DFT results

SnNb2MoS8 in P3m1, Bi_Nb (site 2 of 2), site fraction 1/6 by r²SCAN+D3(BJ) → density of states within about 0.4 eV of the Fermi level 0.236 states/eV per atom, spin polarisation near the Fermi level -22.16 %, largest spin moment on one atom 0.460 μB
YZrBi in I4/mmm, (100) surface, 8.5 Å film by r²SCAN → surface energy 1.29 J/m²
YbNiGa in Pnma by HSEsol → density of states within about 0.4 eV of the Fermi level 0.547 states/eV per atom
Sc2PBi in R-3m, (11-20) surface, 3.8 Å film by r²SCAN → electron affinity 3.98 eV
PrNi2In in Pmma by r²SCAN → volume 18.6 Å³ per atom
Fr2MoOCl5 in I4mm, (100) surface, 7.3 Å film by BEEF-vdW → largest spin moment on one atom 0.830 μB
Co2NiAg in I4/mmm by EAM (force field) → shear modulus (Hill average) 41.60 GPa, Young's modulus (Hill average) 114.0 GPa, elastic constant C11 171.2 GPa, elastic constant C12 138.7 GPa, elastic constant C13 130.2 GPa, elastic constant C33 182.1 GPa
Ru2Co3Al5 in P4/mmm, (101) surface plane, 11.3 Å slab by r²SCAN+rVV10 → surface energy 3.19 J/m²